Calculated properties

Q: What does r2SCAN meta-GGA give for TiNiAu (I4mm)?
A: The resistivity × MFP, worst axis is 24.6 ×10⁻¹⁶ Ω m².

Task: estimate the r2SCAN+rVV10 result for C8H9NO6 (P-1).
Answer: number of 2p electrons per carbon atom in filled states 2.5, band center ε_2p − E_VBM of occupied C states -5.75 eV, number of 1s electrons per hydrogen atom in filled states 0.6, band center ε_1s − E_VBM of occupied H states -6.88 eV, number of 2p electrons per oxygen atom in filled states 4.7 and band center ε_2p − E_VBM of occupied O states -4.38 eV

Q: What does r2SCAN meta-GGA give for Mg2Ni (I4/mmm)?
A: The interband ε2 at 3 eV is 16 and the interband ε2 at 5 eV is 3.3.

Q: What does r2SCAN meta-GGA give for BaNi2Ge2 (I4/mmm)?
A: The average net Bader charge per Ba atom is 1.30 e, the average net Bader charge per Ni atom is -0.26 e and the average net Bader charge per Ge atom is -0.39 e.

Task: estimate the r2SCAN meta-GGA result for ScHfZnAl (P4mm).
Answer: DOS at the Fermi level 0.35 per eV per atom

Q: What does r2SCAN meta-GGA give for PdPt3 (Cmmm)?
A: The Pd atomic magnetic moment μ(Pd) is 0.21 μB.

Q: What does r2SCAN meta-GGA give for Cu2FeGeS4 (I-4)?
A: The C11 is 107 GPa, the C12 is 66.2 GPa, the C13 is 67.4 GPa, the C33 is 117 GPa, the C44 is 49.4 GPa and the C66 is 48.2 GPa.

Task: estimate the r2SCAN meta-GGA result for MgIr2Zn3Si2 (P3m1).
Answer: V/N 15.1 Å^3/atom